DFT results

Compound  System  Method  Remark  Result
monolayer PtSe2 on a polar monolayer of α-In2Se3-type Al2Se3  1×1 on 1×1 cells, the polar layer strained to fit, as the polar layer's dipole switches from away from PtSe2 to toward it  r2SCAN+rVV10  not checked against measurements  change in energy 0.22 meV/Å²; change in the electrostatic potential step (vacuum above minus below) 3.973 V; change in the conduction band offset (PtSe2's edge minus the polar layer's) -1.983 eV; change in the mean electrostatic potential at PtSe2's atoms relative to the polar layer's 1.986 V
heterostructure of monolayer PtSe$_{2}$ on polar monolayer CuGaP$_{2}$Se$_{6}$  √3×√3 on 1×1 cells, rotated by 30°, the polar layer strained to fit, as the polar layer's dipole switches from away from PtSe2 to toward it  optB86b-vdW  not checked against measurements; sensitive to the choice of valence shells  change in energy -1.18 meV/Å²
monolayer GaSe on a polar monolayer of α-In2Se3-type Ga2Se3  1×1 on 1×1 cells, the polar layer strained to fit, as the polar layer's dipole switches from away from GaSe to toward it  optB86b-vdW  not checked against measurements; sensitive to the choice of valence shells  change in energy 0.95 meV/Å²
1L-SnSe$_{2}$ on polar 1L-Ga$_{2}$Se$_{3}$ (α-In$_{2}$Se$_{3}$ type)  1×1 on 1×1 cells, the polar layer strained to fit, as the polar layer's dipole switches from away from SnSe2 to toward it  rev-vdW-DF2  not checked against measurements; rough, as the gap is nearly or fully closed; sensitive to the choice of valence shells  change in energy 1.21 meV/Å²
heterostructure of monolayer SnSe$_{2}$ on polar monolayer CuBiP$_{2}$Se$_{6}$  √3×√3 on 1×1 cells, rotated by 30°, the polar layer strained to fit, as the polar layer's dipole switches from away from SnSe2 to toward it  rev-vdW-DF2  not checked against measurements; sensitive to the choice of valence shells  change in energy -0.32 meV/Å²
1L-SnSe$_{2}$ on polar 1L-In$_{2}$S$_{3}$ (α-In$_{2}$Se$_{3}$ type)  1×1 on 1×1 cells, the polar layer strained to fit, as the polar layer's dipole switches from away from SnSe2 to toward it  optB86b-vdW  not checked against measurements; sensitive to the choice of valence shells  change in energy 0.90 meV/Å²